DFT results

[r2SCAN+SOC] tetragonal TaRh₂Zn (100) (I4/mmm), 8.1-Å-thick slab: surface energy per unit area = 2.52 J m⁻²
[HSE] tetragonal Cu₂Al₅ (110) (I4/mmm), 9.9-Å-thick slab (remark: doubtful: it includes the strain energy of another functional's geometry): surface energy per unit area = 1.10 J m⁻²